Computed values

Within HSE06@PBE, NaTaSO2 (P4/mmm, tetragonal) (-1% biaxial strain in the (110) plane) is found to have a calculated direct gap E_g,dir of 2.577 eV.

Within DFT (PBE), Sc4GaN5 (I4/mmm, tetragonal) is found to have a calculated direct gap E_g,dir of 0.182 eV.

Within HSEsol, OsPAs (Pmn21, orthorhombic) (at 4 GPa) is found to have a calculated direct gap E_g,dir of 1.728 eV.

ScLuAl2O6 (P-3m1, trigonal) was studied in hybrid DFT (HSE06), where its calculated direct gap E_g,dir equals 5.761 eV.